{"compound": "distorted form of the adsorbate-free c-TaN(100) surface", "system": "surface Ta atom (bonded to 5 N, and to Si of the adsorbate; 0.6 Å below the adsorbate-free surface's top heavy atom) beside reacted SiMe3(NHSiMe3) (split into C3H10NSi (on Ta) and C3H9Si (on Ta)), adsorbed at a surface density of 0.65 × 10¹⁴ per cm²", "method": "RPBE ΔSCF on r2SCAN+rVV10 geometries", "remark": "its lab check passed, but had no case like this; the thin slab distorts; the surface is metastable, as it has a lower form; the slab is probably too thin, so it may be 0.4 eV off; other products may be lower", "core-level Ta 4f7/2 binding-energy shift (relative to the substrate's own line) [eV]": -0.40}